DFT results

compound  symmetry  system  functional  remark  electron effective mass [m₀]
γ-tellurium dioxide  -  uniaxial strain ∥ [001]: +2%, transverse dimensions constant  SG4  -  0.60
Cd<sub>5</sub>Zn<sub>3</sub>S<sub>7</sub>Te  Cm  -  PBEsol  -  0.12
O1-nickel dioxide  P-3m1  -  LDA  doubtful: it relaxed to a cell whose proportions differ from the given one's by over 8%  0.73
ZrTi<sub>2</sub>Pt<sub>3</sub>Si<sub>3</sub>  P3m1  biaxial ε<sub>∥</sub> = +1%, (0001) plane  PBEsol  -  0.48